With transition-state theory with Eckart tunneling on ωB97M-V//ωB97X-D3(BJ) (ωB97X-V for some structures), we obtain for the gas-phase reaction MoOCl4 + Si(NH2)(OSiH3)3 → Mo(NHSi(OSiH3)3)(OH)Cl4 (second reactant: a molecular model of an amino group on oxide; surface modeled: silicon oxynitride) (remark: not checked against measurements) a log10 of the rate constant in cm³ molecule⁻¹ s⁻¹ (100 °C, high-pressure limit) of -36.8, a log10 of the rate constant in cm³ molecule⁻¹ s⁻¹ (200 °C, high-pressure limit) of -32.7, a log10 of the rate constant in cm³ molecule⁻¹ s⁻¹ (300 °C, high-pressure limit) of -29.9 and a log10 of the rate constant in cm³ molecule⁻¹ s⁻¹ (400 °C, high-pressure limit) of -28.0.
Calculations on the gas-phase reaction Ru(tmm)(CO)2 + Si(CH3)(OSiH3)3 → Ru(Si(OSiH3)3)(CH3)(tmm)(CO)2 (second reactant: a molecular model of a methyl; surface modeled: a low-k organosilicate; tmm: trimethylenemethane) with transition-state theory with Eckart tunneling on PW6B95-D3(BJ)//ωB97X-D3(BJ) (remark: not checked against measurements; the pair has a much lower bound form, so the molecule may stay on the site instead) yield a log10 of the rate constant in cm³ molecule⁻¹ s⁻¹ (100 °C, high-pressure limit) of -21.7, a log10 of the rate constant in cm³ molecule⁻¹ s⁻¹ (200 °C, high-pressure limit) of -20.7, a log10 of the rate constant in cm³ molecule⁻¹ s⁻¹ (300 °C, high-pressure limit) of -20.1 and a log10 of the rate constant in cm³ molecule⁻¹ s⁻¹ (400 °C, high-pressure limit) of -19.6.
Calculations on the gas-phase reaction H2O + SiH(NH2)3 → H2 + Si(OH)(NH2)3 (second reactant: a molecular model of a hydride on nitride; surface modeled: silicon nitride) with transition-state theory with Eckart tunneling on CCSD(T)//ωB97X-D3(BJ) (remark: not checked against measurements) yield a log10 of the rate constant in cm³ molecule⁻¹ s⁻¹ (100 °C, high-pressure limit) of -32.1, a log10 of the rate constant in cm³ molecule⁻¹ s⁻¹ (200 °C, high-pressure limit) of -28.3, a log10 of the rate constant in cm³ molecule⁻¹ s⁻¹ (300 °C, high-pressure limit) of -25.8 and a log10 of the rate constant in cm³ molecule⁻¹ s⁻¹ (400 °C, high-pressure limit) of -24.0.
With transition-state theory with Eckart tunneling on r2SCAN-D4//ωB97X-D3(BJ), we obtain for the gas-phase reaction Mo(MeCp)(CO)2(NO) + Si(OH)(NH2)3 → Mo(OSi(NH2)3)(CO)2(NO) + MeCpH (second reactant: a molecular model of a silanol on nitride; surface modeled: silicon nitride; MeCpH: 1-methylcyclopentadiene) (remark: not checked against measurements; another of the model's groups binds in the highest saddle, which may lie too low; part of the path wasn't followed, so the barrier may be higher) a log10 of the rate constant in cm³ molecule⁻¹ s⁻¹ (100 °C, high-pressure limit) of -23.4, a log10 of the rate constant in cm³ molecule⁻¹ s⁻¹ (200 °C, high-pressure limit) of -22.1, a log10 of the rate constant in cm³ molecule⁻¹ s⁻¹ (300 °C, high-pressure limit) of -21.2 and a log10 of the rate constant in cm³ molecule⁻¹ s⁻¹ (400 °C, high-pressure limit) of -20.6.